Computed values

[SevenNet-0 (machine-learned potential)] zinc blende Si0.5Ge0.5 (space group F-43m, cubic): ΔH_f = -0.01 eV/atom
[DFT-PBE] spinel ZnAl2Se4: ΔH_f = -0.84 eV/atom